Simulation summary

PBEsol+D3(BJ) gives zinc-blende GaN [F-43m] a me* of 0.16 mₑ. Experiment gives GaN (F-43m) an electron mass of 0.15 m_e (zincblende).